Computed values

formula & case & functional & remark & result \\
\hline
2-atom silver cluster adsorbed on the hydrogen-passivated 4H-SiC(0001) surface (one H per outermost Si) & lowest form found, unreacted with the surface & r²SCAN+rVV10 & this method missed its lab check & energy gain per atom on clustering of isolated adatoms (positive if clustering is favourable) 0.83 eV; ΔE for detaching one adatom to infinite separation on the surface 1.66 eV; ΔE per atom relative to bulk metal 1.97 eV; mean adsorption energy per atom relative to free atoms (positive = exothermic) 1.20 eV \\
6-atom W cluster on the hydroxylated α-Al$_2$O$_3$(0001) surface (bridging OH density 15.3 nm⁻²) & lowest form found, unreacted with the surface & r²SCAN+rVV10 & this method missed its lab check; rests on an intact structure that is metastable against reacting with the surface & energy gain per atom on clustering of isolated adatoms (positive if clustering is favourable) 3.86 eV; ΔE per atom relative to bulk metal 3.58 eV; mean adsorption energy per atom relative to free atoms (positive = exothermic) 4.77 eV; reaction energy for dissociation into adsorbed fragments of 4 and 2 atoms 6.66 eV; reaction energy for dissociation into adsorbed fragments of 3 and 3 atoms 7.26 eV \\
copper cluster (n = 3) on a bare theta-phase TaN(0001) substrate with an tantalum-terminated surface & lowest form found, unreacted with the surface & r²SCAN+rVV10 & this method missed its lab check; the program warned about an electronic state; the slab's magnetism may be an artefact & energy gain per atom on clustering of isolated adatoms (positive if clustering is favourable) 0.12 eV; ΔE for detaching one adatom to infinite separation on the surface 0.26 eV; ΔE per atom relative to bulk metal -0.15 eV; mean adsorption energy per atom relative to free atoms (positive = exothermic) 4.29 eV \\
3-atom rhodium nucleus on the clean MgO(100) surface & lowest form found, unreacted with the surface & DFT (PBEsol) & the same calculation in r2SCAN+rVV10 missed its lab check & energy gain per atom on clustering of isolated adatoms (positive if clustering is favourable) 1.55 eV; ΔE for detaching one adatom to infinite separation on the surface 2.63 eV; ΔE per atom relative to bulk metal 3.15 eV; mean adsorption energy per atom relative to free atoms (positive = exothermic) 3.52 eV \\
Sb_6/TiN(111)-Ti (clean surface, Ti-terminated) & lowest form found, unreacted with the surface & r²SCAN+rVV10 & this method missed its lab check; a larger cell may hold a lower, longer shape; the slab's magnetism may be an artefact & energy gain per atom on clustering of isolated adatoms (positive if clustering is favourable) -0.04 eV; mean adsorption energy per atom relative to free atoms (positive = exothermic) 4.78 eV; reaction energy for dissociation into adsorbed fragments of 4 and 2 atoms -0.37 eV; reaction energy for dissociation into adsorbed fragments of 3 and 3 atoms -0.40 eV \\
a 5-atom Mo cluster on Ru(0001), with a quarter layer of O in hcp hollows (2×2) & lowest form found, unreacted with the surface & DFT (PBEsol) & the same calculation in r2SCAN+rVV10 missed its lab check; a larger cell may hold a lower, longer shape; rests on an intact structure that is metastable against reacting with the surface & energy gain per atom on clustering of isolated adatoms (positive if clustering is favourable) 0.89 eV; ΔE for detaching one adatom to infinite separation on the surface 1.28 eV; ΔE per atom relative to bulk metal 1.45 eV; mean adsorption energy per atom relative to free atoms (positive = exothermic) 5.67 eV; reaction energy for dissociation into adsorbed fragments of 3 and 2 atoms 1.29 eV \\
Au_4 cluster on α-cristobalite SiO$_2$(101) with 4.9 single silanols per nm² & lowest form found, unreacted with the surface & rev-vdW-DF2 & the same calculation in r2SCAN+rVV10 missed its lab check; may include a change of the surface itself & energy gain per atom on clustering of isolated adatoms (positive if clustering is favourable) 1.57 eV; ΔE for detaching one adatom to infinite separation on the surface 2.54 eV; ΔE per atom relative to bulk metal 1.43 eV; mean adsorption energy per atom relative to free atoms (positive = exothermic) 1.94 eV; reaction energy for dissociation into adsorbed fragments of 2 and 2 atoms 0.78 eV \\
cluster of 2 Ni atoms on Ag(111) & lowest form found, unreacted with the surface & r²SCAN+rVV10 & this method missed its lab check & energy gain per atom on clustering of isolated adatoms (positive if clustering is favourable) 0.27 eV; ΔE for detaching one adatom to infinite separation on the surface 0.54 eV; ΔE per atom relative to bulk metal 1.97 eV; mean adsorption energy per atom relative to free atoms (positive = exothermic) 2.88 eV \\
5-atom In cluster on a single sheet of h-BN & lowest form found, unreacted with the surface & r²SCAN+rVV10 & this method missed its lab check & energy gain per atom on clustering of isolated adatoms (positive if clustering is favourable) 1.23 eV; ΔE for detaching one adatom to infinite separation on the surface 1.59 eV; mean adsorption energy per atom relative to free atoms (positive = exothermic) 1.55 eV; reaction energy for dissociation into adsorbed fragments of 3 and 2 atoms 2.15 eV \\
5-atom gold cluster supported on bare β-Mo$_2$N(001) & lowest form found, unreacted with the surface & r²SCAN+rVV10 & this method missed its lab check; the slab's magnetism may be an artefact & energy gain per atom on clustering of isolated adatoms (positive if clustering is favourable) 0.06 eV; ΔE for detaching one adatom to infinite separation on the surface 0.56 eV; ΔE per atom relative to bulk metal -0.22 eV; mean adsorption energy per atom relative to free atoms (positive = exothermic) 4.04 eV; reaction energy for dissociation into adsorbed fragments of 3 and 2 atoms 2.62 eV \\
2-atom zinc nucleus on the clean AlN(10-10) surface & lowest form found, unreacted with the surface & r²SCAN+rVV10 & this method missed its lab check & energy gain per atom on clustering of isolated adatoms (positive if clustering is favourable) -0.02 eV; ΔE for detaching one adatom to infinite separation on the surface -0.05 eV; ΔE per atom relative to bulk metal 0.63 eV; mean adsorption energy per atom relative to free atoms (positive = exothermic) 1.05 eV \\
cluster of 2 Mg atoms on W(110) & lowest form found, unreacted with the surface & r²SCAN+rVV10 & this method missed its lab check & energy gain per atom on clustering of isolated adatoms (positive if clustering is favourable) 0.01 eV; ΔE for detaching one adatom to infinite separation on the surface 0.03 eV; ΔE per atom relative to bulk metal -0.63 eV; mean adsorption energy per atom relative to free atoms (positive = exothermic) 2.45 eV \\
1T-SnS$_2$-monolayer-supported Mo3 cluster & lowest form found, unreacted with the surface & rev-vdW-DF2 & the same calculation in r2SCAN+rVV10 missed its lab check; a much lower form may have been missed; rests on an intact structure that is metastable against reacting with the surface; the flat form isn't level & energy gain per atom on clustering of isolated adatoms (positive if clustering is favourable) -0.29 eV; ΔE per atom relative to bulk metal 2.16 eV; mean adsorption energy per atom relative to free atoms (positive = exothermic) 4.60 eV \\
6-atom titanium nucleus on the clean ZrN(100) surface & lowest form found, unreacted with the surface & RPBE & the same calculation in r2SCAN+rVV10 missed its lab check; its magnetic state differs between methods & energy gain per atom on clustering of isolated adatoms (positive if clustering is favourable) 1.10 eV; ΔE for detaching one adatom to infinite separation on the surface 1.50 eV; ΔE per atom relative to bulk metal 0.85 eV; mean adsorption energy per atom relative to free atoms (positive = exothermic) 3.97 eV; reaction energy for dissociation into adsorbed fragments of 4 and 2 atoms 1.54 eV; reaction energy for dissociation into adsorbed fragments of 3 and 3 atoms 2.39 eV \\
Ti cluster with 3 atoms on a free-standing MoS$_2$ single layer containing V_S at one in 16 top S sites & lowest form found, unreacted with the surface & r²SCAN+rVV10 & this method missed its lab check; each separated part has a vacancy of its own; the program warned about an electronic state; the flat form isn't level & energy gain per atom on clustering of isolated adatoms (positive if clustering is favourable) -1.29 eV \\
a 6-atom Re cluster on monolayer WSe2 & lowest form found, unreacted with the surface & rev-vdW-DF2 & the same calculation in r2SCAN+rVV10 missed its lab check; rests on an intact structure that is metastable against reacting with the surface & energy gain per atom on clustering of isolated adatoms (positive if clustering is favourable) 3.88 eV; ΔE for detaching one adatom to infinite separation on the surface 5.39 eV; reaction energy for dissociation into adsorbed fragments of 4 and 2 atoms 6.46 eV; reaction energy for dissociation into adsorbed fragments of 3 and 3 atoms 6.81 eV \\